Simulation summary

compound; case; functional; remark; result
rutile GeO2; niobium on the germanium site (Nb_{Ge}), net spin 0 μB at charge +1 and 1 μB at charge 0; DFT (r2SCAN); such barriers missed their lab check, and real ones can be far lower; "classical capture barrier from the configuration-coordinate curves (electron capture at charge +1) 0.04 eV; Marcus capture barrier (electron capture at charge +1) 0.04 eV; classical capture barrier from the configuration-coordinate curves (hole capture at charge 0) 0.64 eV; Marcus capture barrier (hole capture at charge 0) 0.63 eV"
Zn diffusion along the (21-31) twin boundary in hcp Ru; -; DFT (PBEsol); the same calculation in r2SCAN missed its lab check; "activation energy including any defect formation (along [-12-1-3]) 2.63 eV; activation energy including any defect formation (in the plane, perpendicular to [-12-1-3]) 3.07 eV; activation energy in the easiest direction minus the bulk's -2.35 eV; activation energy in the easiest direction minus the bulk's, plus the segregation energy -3.03 eV"
glassy ZrSiO4; one H2O molecule, at one cell's bottleneck, in a ring of 1 Zr, 6 Si and 7 O atoms, centred 1.88 Å from the nearest atom of the undisturbed glass, closest contact H to O 1.92 Å; r²SCAN on r²SCAN+rVV10 geometries; "not checked against measurements; a learned potential made the glass; for the intact gas, which may also react with the glass; a lower path may be missing"; "barrier to permeation (highest point of the easiest path through the glass, relative to the free gas) 0.77 eV; barrier to diffusion (highest point of the easiest path through the glass, relative to the lowest site) 1.64 eV"
α-Ga2O3 (R-3c) with F on 2.08% of the O sites (1.3×10²¹ cm⁻³); periodic array of neutral dopants, at the undoped r2SCAN lattice, no spin-orbit coupling; LAK on r²SCAN geometries; not checked against measurements; "Fermi level above the conduction band edge (undoped host with as many electrons in rigid bands) 1.258 eV; density of states at the Fermi level (undoped host with as many electrons in rigid bands) 2e+21 per eV per cm³"
one extra Ge atom in phosphosilicate glass whose P:Si atomic ratio is 1:8; charge 0, mean over cells' lowest sites; DFT (r2SCAN); the glass is a bond-switching model; "Bader charge of Ge 1.41 e; net spin moment 0.0 μB"
a-InGaZnO (In:Ga:Zn = 3:2:1); "O atom (bonded to 1 In and 2 Ga; 3.49 Å from the defect) at interstitial H (charge -1; as H on metal; nearest metals Zn at 1.8 Å, In at 1.8 Å, In at 2.7 Å, Zn at 3.3 Å and Zn at 3.3 Å)"; DFT (r2SCAN); "such values missed their lab check; a learned potential made the glass; usually not the lowest form at this charge"; "quadrupole coupling C_Q of ¹⁷O 5.55 MHz; field-gradient asymmetry η 0.26"
a-InGaZnO (In:Ga:Zn = 3:1:1); "O atom (neighbours In at 2.01 Å (which has 5 O), In at 2.05 Å (5 O), In at 2.09 Å (5 O); 2.54 Å from the defect) at an O vacancy with one H 2.9 Å away (charge -1; as H on metal; the missing O was bonded to 2 In, 1 Ga and 1 Zn; the metals nearest to the vacant site are In at 1.4 Å, Ga at 1.7 Å, In at 2.5 Å, Zn at 2.5 Å and In at 3.6 Å)"; DFT (r2SCAN); "not checked against measurements; a learned potential made the glass; metals trap two of the electrons, and in HSE06 such forms are almost never as stable as charge +1; without the cell's charged background, about 0.2 eV higher per unit of positive charge; with the core hole its sign may differ"; "initial-state O 1s binding-energy shift (relative to its element's mean in the defect-free film) -0.64 eV; initial-state O 1s binding-energy shift (relative to the same atom without the defect) -0.54 eV"
N2H4 adsorbed on Rh(100); -; rev-vdW-DF2; this method missed its lab check; "adsorption energy (negative if bound) -1.68 eV; formation energy (against NH3(g) and H2(g)) 0.22 eV"